Crystal	Space group	Case	Functional	Result	measured
CMg2OSc6	Fm-3m	-	DFT (PBEsol)	density of states within about 0.2 eV of the Fermi level 1.127 states/eV per atom; shear modulus (Hill average) 51.13 GPa; Young's modulus (Hill average) 128.5 GPa; elastic constant C11 129.9 GPa; elastic constant C12 67.22 GPa; elastic constant C44 70.95 GPa	-
Cu3GeSr2	R-3m	in the Sr2Pd3Ge lattice	rMS-RPBEl	density of states within about 0.2 eV of the Fermi level 0.403 states/eV per atom	-
La4Cu3Ge	Pmm2	-	DFT-LDA	density of states within about 0.2 eV of the Fermi level 1.110 states/eV per atom	-
C2MoN2Nb3	P3m1	-	BEEF-vdW	density of states within about 0.2 eV of the Fermi level 0.314 states/eV per atom	-
NbNi4	I4/m	-	DFT-LDA	density of states within about 0.2 eV of the Fermi level 1.098 states/eV per atom	-
Ca2NiAuIn4	Amm2	-	HSE06 hybrid DFT	density of states within about 0.2 eV of the Fermi level 0.308 states/eV per atom	-
AuNiPdSn2	P3m1	(10-10) in-plane biaxial strain of +1%, no out-of-plane cell relaxation	HSE06 hybrid DFT	density of states within about 0.2 eV of the Fermi level 0.275 states/eV per atom; energy relative to the unstrained cell 3.020 meV/atom; mean in-plane stress, positive in tension 2.525 GPa	-
Ga4InIrY	P4/mmm	-	r2SCAN meta-GGA	density of states within about 0.2 eV of the Fermi level 0.256 states/eV per atom	-
fluorite-type nickel disilicide	-	-2.25% equibiaxial strain in (110)	HISS	density of states within about 0.2 eV of the Fermi level 0.208 states/eV per atom; mean Fermi velocity 7.628 10⁵ m/s; energy relative to the unstrained cell 8.639 meV/atom; mean in-plane stress, positive in tension -5.577 GPa	-
Ni2AuGa	P4/mmm	-	HISS	density of states within about 0.2 eV of the Fermi level 0.159 states/eV per atom; mean Fermi velocity 5.448 10⁵ m/s	-
BeCd3N2O	P4/mmm	in the Ca3BeN2O lattice	MS1	density of states within about 0.2 eV of the Fermi level 0.102 states/eV per atom	-
WMoCuPt	Pmmm	-	vdW-DF-cx	density of states within about 0.2 eV of the Fermi level 0.760 states/eV per atom; mean Fermi velocity 4.142 10⁵ m/s	-
Al3ScZn2	P6/mmm	-	r2SCAN meta-GGA	density of states within about 0.2 eV of the Fermi level 0.436 states/eV per atom	-
ZrTa3Zn2	Fmm2	-	HISS	density of states within about 0.2 eV of the Fermi level 0.585 states/eV per atom	-
Cu3Pd	Pmm2	-	HISS	density of states within about 0.2 eV of the Fermi level 0.219 states/eV per atom; mean Fermi velocity 9.892 10⁵ m/s	-
AlAsBSb	R3m	pressure: 8 GPa	r²SCAN+rVV10	density of states within about 0.2 eV of the Fermi level 0.267 states/eV per atom; mean Fermi velocity 10.46 10⁵ m/s	-
AgMoZr2	P4/mmm	-	HISS	density of states within about 0.2 eV of the Fermi level 0.624 states/eV per atom; mean Fermi velocity 4.708 10⁵ m/s	-
Sb3Sc4Se	Cmmm	-	HSE06 hybrid DFT	density of states within about 0.2 eV of the Fermi level 0.257 states/eV per atom; shear modulus (Hill average) 46.24 GPa; Young's modulus (Hill average) 115.0 GPa; Poisson's ratio (Hill average) 0.244; longitudinal speed of sound in a polycrystal 5.025 km/s; transverse speed of sound in a polycrystal 2.926 km/s	-
Co4Fe3Ge	P4/mmm	pressure: 8 GPa	vdW-DF2	density of states within about 0.2 eV of the Fermi level 0.761 states/eV per atom; spin polarisation near the Fermi level -55.53 %; largest spin moment on one atom 2.759 μB	-
AgAu4Ni	P4/mmm	strained +1.5% in shear between [100] and [001]	DFT-LDA	density of states within about 0.2 eV of the Fermi level 0.418 states/eV per atom; energy relative to the unstrained cell 0.871 meV/atom; shear stress 1.189 GPa	-
C38-type manganese aluminum germanide	-	(110) in-plane biaxial strain of +2%, no out-of-plane cell relaxation	HSE12	density of states within about 0.2 eV of the Fermi level 0.285 states/eV per atom; spin polarisation near the Fermi level -7.64 %; largest spin moment on one atom 4.202 μB	unstrained MnAlGe (Cu2Sb type, P4/nmm): ordered moment = 1.7 μB (for Mn, M(I) site)
WZr2	C2/m	in the Ti2W lattice	DFT (PBEsol)	density of states within about 0.2 eV of the Fermi level 1.114 states/eV per atom	-
GaMoNi	Imma	-	DFT (PBEsol)	density of states within about 0.2 eV of the Fermi level 0.560 states/eV per atom; shear modulus (Hill average) 114.6 GPa; Young's modulus (Hill average) 294.9 GPa; Drude plasma energy (mean over directions) 3.482 eV; resistivity times mean free path, ρλ (mean over directions) 14.45 10⁻¹⁶ Ω m²; Poisson's ratio (Hill average) 0.286	-
scandium antimonide	P6_3/mmc	-	DFT (PBEsol)	density of states within about 0.2 eV of the Fermi level 0.243 states/eV per atom; mean Fermi velocity 5.046 10⁵ m/s; Drude plasma energy (mean over directions) 2.715 eV; Drude plasma energy (in the basal plane) 2.908 eV; resistivity times mean free path, ρλ (mean over directions) 39.83 10⁻¹⁶ Ω m²; resistivity times mean free path, ρλ (in the basal plane) 35.18 10⁻¹⁶ Ω m²	-
GeLaRu	P6_3/mmc	-	HSE06 hybrid DFT	density of states within about 0.2 eV of the Fermi level 0.634 states/eV per atom	-
MgYSn2	I4/mmm	-	MS-PBEl	density of states within about 0.2 eV of the Fermi level 0.436 states/eV per atom; mean Fermi velocity 6.674 10⁵ m/s	-
Ag4Nb	I4/m	-	LAK	density of states within about 0.2 eV of the Fermi level 0.908 states/eV per atom	-
BaCo2Si2	I4/mmm	-	HSE06 hybrid DFT	density of states within about 0.2 eV of the Fermi level 0.198 states/eV per atom	-
CuGaY2	Fm-3m	-	WC	density of states within about 0.2 eV of the Fermi level 0.791 states/eV per atom; mean Fermi velocity 2.396 10⁵ m/s	-
VWPt2	Cmmm	-	WC	density of states within about 0.2 eV of the Fermi level 0.841 states/eV per atom; mean Fermi velocity 3.733 10⁵ m/s	-
Mg2ScZn6	P6/mmm	-	r2SCAN meta-GGA	density of states within about 0.2 eV of the Fermi level 0.462 states/eV per atom	-
CoMo	P4/mmm	-	r²SCAN+SOC	density of states within about 0.2 eV of the Fermi level 0.568 states/eV per atom	-